## Be3Zn5S8 (P3m1)
r2SCANh results
computed band gap: 4.04 eV

## Pd2AuIn (P4/mmm)
DFT-r2SCAN results
remark: without LO-TO splitting
highest phonon wavenumber at q = 0 (without LO–TO splitting): 179 cm⁻¹

## Si4Ge3Sn (P3m1)
MACE-MPA-0 (machine-learned potential) results
remark: without LO-TO splitting
highest phonon wavenumber at q = 0 (without LO–TO splitting): 389 cm⁻¹

## 2H-YCuO2 (P6_3/mmc)
GW (G₀W₀@r2SCAN) results
computed band gap: 3.70 eV
experimental value: YCuO2 (phase not stated): optical gap = 3.5 eV

## hexagonal Co3N, -0.75% equibiaxial strain in (11-20)
AM05 results
computed band gap: 0.00 eV

## Nb2PdSi2 (Immm), -0.75% uniaxial strain parallel to [100]
DFT-r2SCAN results
lowest ω_opt(Γ) (< 0 if imaginary): 103.7 cm⁻¹

## Cd3Cu (Pmm2)
DFT-r2SCAN results
volume per atom: 18.5 Å3/atom

## Sc4Sb2AsTe (Cmmm)
HISS results
DOS within ~0.2 eV of E_F: 0.269 states/eV per atom